Computed values

Task: estimate the vdW-DF-cx result for BaSrIr in No. 166.
Answer: magnetic moment 0.00 Bohr magnetons per atom